| Formula | Case | Functional | Remark | Interlayer sliding barrier per unit area [meV/Å^2] | Critical shear stress for interlayer sliding [MPa] | 2D elastic stiffness c<sub>11</sub> (single layer) [N/m] | 2D elastic stiffness c<sub>12</sub> (single layer) [N/m] |
|---|---|---|---|---|---|---|---|
| WSSe (Se-W-S upward) sliding atop WSSe (S-W-Se upward) from AbA BcB to AbA CaC stacking | at +4% biaxial strain, sites lettered from the bottom, anions in capitals | r2SCAN+rVV10 | not checked against measurements | 1.556 | 404 | 109.2 | 23.8 |